{"formula": "Rh3CuGa4", "sg": "I4/mmm", "xc": "r2SCAN", "elastic constant C11 [GPa]": 257, "elastic constant C12 [GPa]": 125, "elastic constant C13 [GPa]": 152, "elastic constant C33 [GPa]": 205, "elastic constant C44 [GPa]": 80.0, "elastic constant C66 [GPa]": 79.9}